According to HISS, an As vacancy with added N near the interface of Al2O3 on As-terminated GaAs(001) (0.7 Å into the GaAs from interface 1, the upper As-terminated (001) face of GaAs against Al2O3) (remark: one site in one model; the defect moves or rebonds away from this site; includes a wider rearrangement of the stack; not checked against measurements) has a nitrogen binding energy (positive when bound, relative to the free atom) for a charge-conserving reaction at q = +1 of 6.48 eV, a nitrogen binding energy (positive when bound, relative to the free atom) for a charge-conserving reaction at q = 0 of 6.60 eV and an energy gain upon attaching an isolated nitrogen atom with the electron chemical potential at the VBM of GaAs of 6.48 eV.

According to DFT (r2SCAN), carbon interstitial migration in tantalum nitride (Ta2N) in P-31m, trigonal (at the highest saddle for diffusion within (001) from the kick-out minimum (C in the N site), C 4-fold coordinated by Ta) (remark: rough, from a coarse k-mesh) has a relaxation volume of 6.5 Å3.

At the harmonic transition-state theory on RPBE//rev-vdW-DF2 level, SiH4* → SiH3* + H* on Si-terminated IrSi(011) (b < a < c) with 7.6 Si nm⁻² preadsorbed (slab area 1.57 × 10⁻¹⁴ cm² per cell) shows a log10 of the reverse rate coefficient in s⁻¹ per surface site at 300 °C, for unit coverages of the reacting species of 1.9 and a log10 of the fraction of gas-phase collisions with the surface that lead to reaction at 300 °C of -6.8.

According to hybrid DFT (HSE06), a missing aluminum atom complexed with a hafnium atom occupying an aluminum lattice site in aluminum nitride (AlN) (charge -1, spin 1/2, about C1 symmetry, nucleus: Al with 4 N at 1.87 to 1.89 Å, 1.87 Å from the atom with the most spin) (remark: the isotropic part lacks core polarization) has an isotropic component of the aluminum-27 hyperfine interaction of -29.6 MHz and a ²⁷Al anisotropic hyperfine constant b (A∥ = a + 2b) of 1.33 MHz.

At the r2SCAN+rVV10 level, AlEt3 adsorbed on fluorinated rutile SnO2(110), with 4.7 terminal F and 4.7 bridging F per nm² (coverage 0.78 per nm², reacted: its Al on 2 F, rearranged, and in the adsorbate 1 Al-C bond opened and 1 C-C bond formed) (remark: electrons probably enter the slab's conduction band, so it's sensitive to the cell and method) shows a summed Bader charge over the original adsorbate atoms of 1.84 e and a vacuum-level change caused by the adsorbate of -3.14 eV.

At the PBEsol on HSE06 geometries level, Mg on Hf's site next to Ta on Hf's site in HfZrO4 in Pc (polar orthorhombic phase, Hf and Zr in alternate (001) planes, charge 0, spin 1/2, about C1 symmetry, nucleus: Zr with 7 O at 2.02 to 2.28 Å, 2.28 Å from the atom with the most spin) (remark: the isotropic part is numerically unsure by about 3 MHz; the isotropic part lacks core polarization) shows an isotropic ⁹¹Zr HFCC of 8.90 MHz.

According to RPBE//rev-vdW-DF2, SiH3CH3* → SiH2CH3* + H* on Si-terminated CoSi2(111) with 16.1 Si/nm² preadsorbed (slab area 1.12 × 10⁻¹⁴ cm² per cell) (remark: the reactant is unbound in this method, so this means little) has a barrier height from the adsorbed reactant to the transition state of 0.75 eV.

At the DFT (r2SCAN) level, an ordered alloy formed by replacing 1 out of every 16 W atoms with Mn in W in Im-3m, cubic (charge-neutral W15Mn cell with Pm-3m symmetry, uniaxial tensile loading along [100], all other stress components relaxed to zero) shows a total magnetic moment of the 16-atom cell at a tensile strain of 12.5% of 2.75 Bohr magnetons, a total magnetic moment of the 16-atom cell at a tensile strain of 15% of 2.81 Bohr magnetons, a total magnetic moment of the 16-atom cell at a tensile strain of 17.5% of 2.88 Bohr magnetons and a total magnetic moment of the 16-atom cell at a tensile strain of 20% of 3.06 Bohr magnetons.